{"compound": "α-cristobalite SiO₂(101) with a single-silanol density of 4.9 nm⁻²", "system": "band of the bend of CH bonded to two C and O (2 modes per cell) at the reacting site after the step O-HfCl3* + iPrOH → O-HfCl2(OiPr)* + HCl (earlier: HfCl4 binds at O-H and loses Cl as HCl), cell covering 1.6 square nanometres", "method": "GGA-PBEsol", "remark": "not checked against measurements; another conformer than in r2SCAN+rVV10; the product may have lower forms; rough, from few k-points", "per-cell infrared absorption intensity summed over x and y in the surface plane [km/mol]": 9.3}